Within B3LYP-D4/C-PCM, In(OH)<sub>2</sub>(H<sub>2</sub>O)-PH<sub>2</sub> in an aqueous medium (before any attack on the bond shown by the dash) is found to have an In-P bond distance (bond to the leaving group) of 2.504 Å.